Simulation summary

When Hf diffusion along the Ir(111)/Ti-terminated TiN(111) coincidence interface (16:13 supercell match, relative rotation 13.9°, with the strain (0.8% and 0.8%) applied to TiN) is calculated with RPBE (remark: the same calculation in r2SCAN missed its lab check; an idealized interface; metastable, as the host can rebuild around the defect), the sum of migration energy along [-101] and any defect formation energy is 3.38 eV, the sum of migration energy along [1-21] and any defect formation energy is 3.38 eV, the minimum activation energy over directions, referenced to bulk diffusion is -0.53 eV and the activation energy in the easiest direction minus the bulk value, plus the segregation energy is -0.51 eV.
When an O atom (neighbours Zn at 1.87 Å (which has 4 O), Zn at 1.90 Å (4 O), Zn at 1.92 Å (4 O); 3.44 Å from the defect) at an O vacancy holding one H (charge -1; as H on metal; the missing O was bonded to 3 In; nearest metals In at 1.8 Å, In at 2.0 Å, In at 3.0 Å, In at 3.5 Å and Zn at 3.5 Å) in In-Zn-O in the amorphous phase (In:Zn at. ratio 2:1) is calculated with LAK on r²SCAN geometries (remark: such values missed their lab check; a learned potential made the glass; it may ionize in a larger cell; metals trap two of the electrons, and in HSE06 such forms are almost never as stable as charge +1; includes a lasting rearrangement of the glass), the C_Q(¹⁷O) is 4.11 MHz and the η (EFG) is 0.66.
We ran ωB97X-D3(BJ) on the post-reaction complex for the gas-phase ligand metathesis RhCl₃ + GeH₄ → RhHCl₂ + GeH₃Cl (in the singlet electronic state) and found that its bond length d_Rh–Ge of the additional bond between the two reacting species is 2.42 angstrom, its Mayer bond order (MBO) of the additional Rh–Ge bond linking the reactants is 0.56, its bond length d_Rh–H of the additional bond between the two reacting species is 1.70 angstrom, its Mayer bond order (MBO) of the additional Rh–H bond linking the reactants is 0.41 and its net charge of the first reactant fragment from Hirshfeld population analysis is -0.31 e.
When a Wᵢ center in baddeleyite-type hafnium oxide (M_tot = 0 μ_B at q = +4, M_tot = 1 μ_B at q = +3) is calculated with r2SCAN meta-GGA (remark: the spin is unsure; a lower electronic state was found; the host also self-traps holes; such barriers missed their lab check, and real ones can be far lower), the classical hole-capture energy barrier from the crossing of the configuration-coordinate curves, initial charge +3 is 0.14 eV and the nonradiative hole capture barrier in the Marcus approximation, charge state +3 before capture is 0.13 eV.
We ran rev-vdW-DF2 on the reaction Ir(hfac)(CO)2(g) + 5/2 N2H4(g) → Ir(s) + 2 CO2(g) + 5 HCN(g) + 6 HF(g) (hfac: hexafluoroacetylacetonate) (remark: this method missed its lab check, putting depositions too far uphill) and found that its ΔE_rxn (electronic) is 1.11 eV, its Gibbs free energy change at 200 °C for gaseous reactants and products each at 1 bar is -6.57 eV, its Gibbs free energy change at 300 °C for gaseous reactants and products each at 1 bar is -8.00 eV and its Gibbs free energy change at 400 °C for gaseous reactants and products each at 1 bar is -9.43 eV.
We ran HSE06 hybrid DFT on a C_Al-La_Al pair in corundum (alumina) (charge +2, spin 1/2, about C1 symmetry, nucleus: O with 2 Al at 1.83 to 1.85 Å, 1 O at 2.08 Å and 1 La at 2.14 Å, with the most spin) and found that its isotropic hyperfine parameter a for ¹⁷O is -95.7 MHz, its anisotropic ¹⁷O hyperfine coupling constant b (A∥ = a + 2b) is -85.0 MHz, its ¹⁷O quadrupolar coupling constant CQ is -8.99 MHz, its quadrupole asymmetry parameter is 0.21, its Voronoi spin population of the atom is 0.508 electrons and its Ns↑ − Ns↓ in the atom's PAW sphere is 0.015 electrons.
When CH₃CH(CH₂)CH₃ transfer from Al(CH₃CH(CH₂)CH₃)3Cl* to RuCl(CO)₃* forming Al(CH₃CH(CH₂)CH₃)2Cl* and Ru(CH₃CH(CH₂)CH₃)Cl(CO)₃* on Al/Ru-terminated RuAl(110) is calculated with rev-vdW-DF2 (remark: this method puts whole depositions too far uphill; a ligand is bound by another atom than usual), the surface reaction energy ΔE, each adsorbate in its own cell is -1.08 eV.
When SiBr₂CH₃(ads) on Mo₅Si₃(110) with Si termination is calculated with rev-vdW-DF2, the adsorbate net charge from Bader charge analysis is -0.30 e, the ΔΦ_ads at an area of 1.01 nm² per adsorbate is -0.04 eV and the highest harmonic vibrational frequency of the adsorbate is 3024 cm^-1.